Calculated properties

We ran r2SCAN on Lu4Te5 (#2) and found that its shear modulus of elasticity is 32 GPa and its elastic modulus is 80 GPa. When MgGa2N2 (R-3m) is calculated with r2SCAN, the compression modulus is 150 GPa. We ran r2SCAN+U on LuNi2O5 (#55) and found that its volume is 10.1 Å³/atom. When MoNi12Zn3 (P4/mmm) is calculated with r2SCAN, the mean formation energy of a set of vacancies is 1.44 eV. We ran r2SCAN+rVV10 on LiNiBi (#194) and found that its formation enthalpy is -0.17 eV atom⁻¹. We ran HSE06 on GeS2 (#122) and found that its theoretical VBM–CBM gap is 3.76 eV. In the lab, GeS2 (amorphous) shows an optical gap of 3.15 eV. When SrCa(O2)2 (R-3) is calculated with HSE06, the theoretical smallest direct band-gap energy E_g,dir is 5.31 eV. When krutaite (CuSe2) is calculated with r2SCAN, the compression modulus is 72 GPa. When Sm2Pt3Ge5 (#72) is calculated with r2SCAN, the density ρ is 10.98 g cm⁻³, the ΔE vs. competing phases is 20 meV atom⁻¹ and the density of states at the Fermi energy is 0.25 per eV per atom. We ran r2SCAN+U on Ca2NiV2O9 (#2) and found that its volume is 12.7 Å³/atom. We ran r2SCAN on a (0001)-oriented Tb4Zr2N5 surface (#164) and found that its surface energy per unit area is 1.53 J m⁻². When Mn3ZnB4 (Pmmm) is calculated with PBEsol, the volume is 8.3 Å³/atom.